r²SCAN+rVV10 run on Cu2PdTe6 in P-31m finished: E_exf = 54.2 meV/Å^2, layer exfoliation energy (ΔE_exf) = 250 meV atom⁻¹, monolayer DOS at EF = 0.82 per eV per atom, work function W of the 2D sheet = 4.99 eV, layer thickness between outermost atomic planes = 3.09 Å
r²SCAN+rVV10 run on PtCr2Te6 in P-31m finished: E_exf = 23.2 meV/Å^2, layer exfoliation energy (ΔE_exf) = 104 meV atom⁻¹, rigid-layer exfoliation energy = 34.1 meV/Å^2, exfoliation energy from a more stable stacking = 23.9 meV/Å^2, monolayer DOS at EF = 0.27 per eV per atom
r²SCAN+rVV10 run on TaS2 in P63/mmc, layer: kind 1 of 2 finished: E_exf = 24.2 meV/Å^2, layer exfoliation energy (ΔE_exf) = 78 meV atom⁻¹, monolayer DOS at EF = 0.47 per eV per atom, work function W of the 2D sheet = 5.16 eV, layer thickness between outermost atomic planes = 3.04 Å
r²SCAN+rVV10 run on Ge2O3(SO4) in Pmn21 finished: E_exf = 12.6 meV/Å^2, layer exfoliation energy (ΔE_exf) = 31 meV atom⁻¹, monolayer ionization potential = 9.30 eV, χ (monolayer) = 5.01 eV, layer thickness between outermost atomic planes = 7.57 Å
r²SCAN+rVV10 run on BaGe2Br6 in C2/m finished: E_exf = 14.8 meV/Å^2, layer exfoliation energy (ΔE_exf) = 58 meV atom⁻¹, monolayer ionization potential = 6.18 eV, χ (monolayer) = 3.63 eV
r²SCAN+rVV10 run on CrSeI in Cmcm finished: E_exf = 10.3 meV/Å^2, layer exfoliation energy (ΔE_exf) = 32 meV atom⁻¹, exfoliation energy from a more stable stacking = 15.2 meV/Å^2
r²SCAN+rVV10 run on SnTe3 in Cmcm finished: E_exf = 23.3 meV/Å^2, layer exfoliation energy (ΔE_exf) = 55 meV atom⁻¹, monolayer DOS at EF = 0.46 per eV per atom, work function W of the 2D sheet = 5.14 eV, layer thickness between outermost atomic planes = 10.34 Å
r²SCAN+rVV10 run on C6H6Cl2KNO3S in P21/c finished: E_exf = 16.0 meV/Å^2, layer exfoliation energy (ΔE_exf) = 13 meV atom⁻¹, monolayer ionization potential = 6.30 eV, χ (monolayer) = 2.65 eV
r²SCAN+rVV10 run on PdRhSe4 in P2/m finished: E_exf = 45.9 meV/Å^2, layer exfoliation energy (ΔE_exf) = 182 meV atom⁻¹, monolayer DOS at EF = 0.79 per eV per atom, work function W of the 2D sheet = 5.76 eV, layer thickness between outermost atomic planes = 2.80 Å
r²SCAN+rVV10 run on Sn3GeBr8 in R-3m finished: E_exf = 11.3 meV/Å^2, layer exfoliation energy (ΔE_exf) = 58 meV atom⁻¹, monolayer ionization potential = 6.57 eV
r²SCAN+rVV10 run on NiPS in Pbcn finished: E_exf = 33.1 meV/Å^2, layer exfoliation energy (ΔE_exf) = 81 meV atom⁻¹, monolayer ionization potential = 5.72 eV, χ (monolayer) = 4.56 eV
r²SCAN+rVV10 run on BaFeC in P4/nmm finished: E_exf = 64.5 meV/Å^2, layer exfoliation energy (ΔE_exf) = 137 meV atom⁻¹, monolayer DOS at EF = 1.08 per eV per atom, work function W of the 2D sheet = 3.17 eV, layer thickness between outermost atomic planes = 5.27 Å
r²SCAN+rVV10 run on Li2HfBr6 in P-31m finished: E_exf = 11.9 meV/Å^2, layer exfoliation energy (ΔE_exf) = 50 meV atom⁻¹, exfoliation energy from a more stable stacking = 12.1 meV/Å^2
r²SCAN+rVV10 run on NbVS4 in Pm finished: E_exf = 22.2 meV/Å^2, layer exfoliation energy (ΔE_exf) = 68 meV atom⁻¹, monolayer ionization potential = 6.54 eV, χ (monolayer) = 5.91 eV
r²SCAN+rVV10 run on Sn2TeI2 in R-3m finished: E_exf = 13.2 meV/Å^2, layer exfoliation energy (ΔE_exf) = 46 meV atom⁻¹, monolayer ionization potential = 5.42 eV, χ (monolayer) = 4.12 eV
r²SCAN+rVV10 run on AlGeTe in R-3m finished: E_exf = 14.9 meV/Å^2, layer exfoliation energy (ΔE_exf) = 35 meV atom⁻¹, monolayer ionization potential = 5.01 eV, χ (monolayer) = 3.57 eV
r²SCAN+rVV10 run on Ca3Cu2O4Br2 in I4/mmm finished: E_exf = 18.4 meV/Å^2, layer exfoliation energy (ΔE_exf) = 25 meV atom⁻¹, monolayer ionization potential = 6.00 eV, χ (monolayer) = 5.50 eV
r²SCAN+rVV10 run on BiTe2 in C2/m finished: E_exf = 21.0 meV/Å^2, layer exfoliation energy (ΔE_exf) = 142 meV atom⁻¹, rigid-layer exfoliation energy = 31.2 meV/Å^2
r²SCAN+rVV10 run on PtVS4 in P1 finished: E_exf = 20.6 meV/Å^2, layer exfoliation energy (ΔE_exf) = 68 meV atom⁻¹, exfoliation energy from a more stable stacking = 21.1 meV/Å^2
r²SCAN+rVV10 run on Tl2CeBr6 in R-3 finished: E_exf = 13.4 meV/Å^2, layer exfoliation energy (ΔE_exf) = 77 meV atom⁻¹, monolayer ionization potential = 7.21 eV
r²SCAN+rVV10 run on TaVSe4 in C2/m finished: E_exf = 22.4 meV/Å^2, layer exfoliation energy (ΔE_exf) = 79 meV atom⁻¹, monolayer DOS at EF = 0.17 per eV per atom, energy overlap between the valence and conduction bands of a single layer = 0.12 eV, work function W of the 2D sheet = 5.41 eV
r²SCAN+rVV10 run on C6H8CdClO3P in C2/c finished: E_exf = 21.4 meV/Å^2, layer exfoliation energy (ΔE_exf) = 21 meV atom⁻¹, monolayer ionization potential = 6.16 eV, χ (monolayer) = 1.58 eV
r²SCAN+rVV10 run on Sr(H2SO4)(HSO4)2 in P-1 finished: E_exf = 23.3 meV/Å^2, layer exfoliation energy (ΔE_exf) = 28 meV atom⁻¹, rigid-layer exfoliation energy = 38.1 meV/Å^2, monolayer ionization potential = 8.99 eV, χ (monolayer) = 2.06 eV
r²SCAN+rVV10 run on Te2SO7 in Pmn21 finished: E_exf = 45.6 meV/Å^2, layer exfoliation energy (ΔE_exf) = 93 meV atom⁻¹, rigid-layer exfoliation energy = 65.1 meV/Å^2